formula & symmetry & method & result \\
\hline
Nb₂Mn₃Rh & P6₃/mmc & DFT (r2SCAN) & elastic modulus c11 259 GPa; elastic modulus c12 82.1 GPa; elastic modulus c13 90.7 GPa; elastic modulus c33 316 GPa; elastic modulus c44 98.4 GPa \\
B-phase vanadium dioxide & - & r2SCAN+U & elastic modulus c11 281 GPa; elastic modulus c12 126 GPa; elastic modulus c13 138 GPa; elastic modulus c22 361 GPa; elastic modulus c23 121 GPa; elastic modulus c33 224 GPa \\
Mg₂AgGaAl & P2₁/m & DFT (r2SCAN) & elastic modulus c11 76.7 GPa; elastic modulus c12 48.0 GPa; elastic modulus c13 40.3 GPa; elastic modulus c22 111 GPa; elastic modulus c23 47.0 GPa; elastic modulus c33 121 GPa \\
Rb2ZnF5 & P4/mmm & DFT (r2SCAN) & elastic modulus c11 42.0 GPa; elastic modulus c12 6.7 GPa; elastic modulus c13 17.6 GPa; elastic modulus c33 82.9 GPa; elastic modulus c44 15.6 GPa; elastic modulus c66 6.9 GPa \\
dicobalt arsenide & P6̄2m & DFT (r2SCAN) & elastic modulus c11 269 GPa; elastic modulus c12 132 GPa; elastic modulus c13 127 GPa; elastic modulus c33 207 GPa; elastic modulus c44 63.2 GPa \\
Sc₄Ag₃Au & P4/mmm & DFT (r2SCAN) & elastic modulus c11 126 GPa; elastic modulus c12 79.6 GPa; elastic modulus c13 79.9 GPa; elastic modulus c33 123 GPa; elastic modulus c44 49.7 GPa; elastic modulus c66 49.4 GPa \\
Hf2ZrTiN4 & P2/m & DFT (r2SCAN) & elastic modulus c44 198 GPa; elastic modulus c55 198 GPa; elastic modulus c66 166 GPa; elastic modulus c15 -42.8 GPa; elastic modulus c25 39.4 GPa; elastic modulus c35 -0.8 GPa \\
MnS₃O₉ & Cc & r2SCAN+U & elastic modulus c11 60.7 GPa; elastic modulus c12 14.3 GPa; elastic modulus c13 18.9 GPa; elastic modulus c22 26.1 GPa; elastic modulus c23 14.1 GPa; elastic modulus c33 15.6 GPa \\
AgCuIn₂S₄ & I4̄ & DFT (r2SCAN) & elastic modulus c16 0.7 GPa \\
La₃ONSe₂ & C2/m & DFT (r2SCAN) & elastic modulus c11 120 GPa; elastic modulus c12 38.4 GPa; elastic modulus c13 34.2 GPa; elastic modulus c22 127 GPa; elastic modulus c23 50.6 GPa; elastic modulus c33 98.4 GPa \\
Ca₂FePtO₆ & P2₁/c & r2SCAN+U & elastic modulus c11 251 GPa; elastic modulus c12 140 GPa; elastic modulus c13 115 GPa; elastic modulus c22 271 GPa; elastic modulus c23 121 GPa; elastic modulus c33 282 GPa \\
BaAl₂TiO₆ & C2/c & DFT (r2SCAN) & elastic modulus c44 26.1 GPa; elastic modulus c55 47.8 GPa; elastic modulus c66 34.9 GPa; elastic modulus c15 -23.7 GPa; elastic modulus c25 -13.1 GPa; elastic modulus c35 -9.9 GPa \\
Ba₂Al₃O₆F & P1̄ & DFT (r2SCAN) & elastic modulus c44 42.6 GPa; elastic modulus c55 46.2 GPa; elastic modulus c66 45.7 GPa; elastic modulus c14 2.4 GPa; elastic modulus c15 -2.2 GPa; elastic modulus c16 -0.2 GPa \\
C14H16AuS6 & P-1 & r2SCAN+rVV10 & elastic modulus c44 2.6 GPa; elastic modulus c55 21.7 GPa; elastic modulus c66 9.0 GPa; elastic modulus c14 -0.4 GPa; elastic modulus c15 -14.8 GPa; elastic modulus c16 2.5 GPa \\
SmOF & Pnma & DFT (r2SCAN) & elastic modulus c44 39.5 GPa; elastic modulus c55 55.6 GPa; elastic modulus c66 52.5 GPa \\
Ca₂PdO₃ & Immm & DFT (r2SCAN) & elastic modulus c44 93.8 GPa; elastic modulus c55 40.3 GPa; elastic modulus c66 25.6 GPa \\
RuPt2 & Immm & DFT (r2SCAN) & elastic modulus c44 130 GPa; elastic modulus c55 85.7 GPa; elastic modulus c66 130 GPa \\
YMg4Cu & Cmmm & DFT (r2SCAN) & elastic modulus c11 78.9 GPa; elastic modulus c12 25.1 GPa; elastic modulus c13 43.5 GPa; elastic modulus c22 75.9 GPa; elastic modulus c23 48.0 GPa; elastic modulus c33 57.5 GPa \\
Ca₂YNbO₆ & P2₁/c & DFT (r2SCAN) & elastic modulus c46 6.8 GPa \\
YZn2Al2 & I4/mmm & DFT (r2SCAN) & elastic modulus c11 155 GPa; elastic modulus c12 45.0 GPa; elastic modulus c13 65.9 GPa; elastic modulus c33 141 GPa; elastic modulus c44 67.9 GPa; elastic modulus c66 65.9 GPa \\
HfIrGa₂ & Cmcm & DFT (r2SCAN) & elastic modulus c44 71.0 GPa; elastic modulus c55 106 GPa; elastic modulus c66 47.7 GPa \\
ZnGa₃Sb₄ & I4̄2m & r2SCAN+rVV10 & elastic modulus c11 74.3 GPa; elastic modulus c12 44.5 GPa; elastic modulus c13 45.3 GPa; elastic modulus c33 73.3 GPa; elastic modulus c44 29.3 GPa; elastic modulus c66 27.6 GPa \\
Cs₃LaY₂S₆ & C2/m & r2SCAN+rVV10 & elastic modulus c46 9.9 GPa \\
Zr₄Ir₃Pd & Pm & DFT (r2SCAN) & elastic modulus c44 76.9 GPa; elastic modulus c55 45.2 GPa; elastic modulus c66 56.6 GPa; elastic modulus c15 -3.4 GPa; elastic modulus c25 -3.4 GPa; elastic modulus c35 0.1 GPa \\
La₃CI₅ & P1̄ & r2SCAN+rVV10 & elastic modulus c45 1.8 GPa; elastic modulus c46 -1.6 GPa; elastic modulus c56 0.8 GPa \\
Sc₃NiAl₃Ge₂ & P6̄2m & DFT (r2SCAN) & elastic modulus c11 191 GPa; elastic modulus c12 61.1 GPa; elastic modulus c13 66.3 GPa; elastic modulus c33 202 GPa; elastic modulus c44 102 GPa \\
Rh₄Zn₅Ge & C2/m & DFT (r2SCAN) & elastic modulus c46 -1.9 GPa \\
Ba₂YCr₂F₁₁ & P3₂ & r2SCAN+U & elastic modulus c11 88.1 GPa; elastic modulus c12 46.6 GPa; elastic modulus c13 47.8 GPa; elastic modulus c33 96.2 GPa; elastic modulus c44 25.9 GPa; elastic modulus c14 2.5 GPa \\
NbWB₂ & Amm2 & DFT (r2SCAN) & elastic modulus c44 241 GPa; elastic modulus c55 200 GPa; elastic modulus c66 260 GPa \\
Cs₂H₂SiP₄O₁₄ & P1̄ & DFT (r2SCAN) & elastic modulus c44 8.6 GPa; elastic modulus c55 9.3 GPa; elastic modulus c66 12.7 GPa; elastic modulus c14 -4.6 GPa; elastic modulus c15 3.5 GPa; elastic modulus c16 -2.9 GPa \\
Ni₄B₃ & Pnma & DFT (r2SCAN) & elastic modulus c11 421 GPa; elastic modulus c12 222 GPa; elastic modulus c13 186 GPa; elastic modulus c22 393 GPa; elastic modulus c23 223 GPa; elastic modulus c33 419 GPa \\
BaCa₂YAu₄ & R3̄m & DFT (r2SCAN) & elastic modulus c11 87.1 GPa; elastic modulus c12 40.3 GPa; elastic modulus c13 32.6 GPa; elastic modulus c33 34.8 GPa; elastic modulus c44 23.9 GPa; elastic modulus c14 -2.8 GPa \\